Computed values

According to binary-encounter-Bethe (BEB) theory on G0W0 levels//ωB97X-D3(BJ), gaseous InMe2(OMe) (name: methoxodimethylindium) (remark: not checked against measurements) has an electron energy at the peak of the ionization cross section of 77 eV.